First-principles data

Calculations on a complex of C incorporated on the O sublattice and Ta incorporated on the Hf sublattice in monoclinic HfO$_{2}$ (space group P2$_{1}$/c, monoclinic) (charge +2, spin 1/2, on the O site with 3 Hf at a mean 2.08 Å, about C1 symmetry, nucleus: Hf with 7 O at 2.04 to 2.30 Å, 3.07 Å from the atom with the most spin) with PBEsol on HSE06 geometries (remark: hardly checked against measurements for such a metal; the isotropic part lacks core polarization) yield an A$_{iso}$(¹⁷⁷Hf) of 16.8 MHz and a ¹⁷⁷Hf dipolar HFC A$_{dip}$ (A∥ = A$_{iso}$ + 2A_dip) of 1.13 MHz.